Computed values

According to MACE-MPA-0 (machine-learned potential), Pb4GaTaO8 in Cmmm has a ΔE$_{f}$ of -1.77 eV per atom.